{"formula": "single Ru adatom at a B step (with a triangular microfacet) of Ru(0001), with Ni in every third edge site", "xc": "PBEsol", "remark": "functionals disagree on its spin; the added element's arrangement is assumed", "distance to the nearest Ru atom at the step's foot [angstrom]": 2.46, "atoms-in-molecules (Bader) charge at the step foot [e]": -0.07, "magnitude of the Hirshfeld spin moment at the step's foot [μ_B]": 0.00}